At the r²SCAN with spin-orbit coupling level, tetragonal AgHgTaSe4 (I-4) shows a r2SCAN spin splitting at the conduction band minimum of 0.000 meV, a r2SCAN share of the spin texture along one axis near the VBM of 99 %, a VB-edge spin splitting Δv from r2SCAN of 61 meV, a coefficient of the k-linear term in the conduction-band-edge spin splitting calculated with r2SCAN of 0.05 eV Å and a linear-in-k spin-splitting parameter of the valence band edge from r²SCAN of 0.64 eV Å.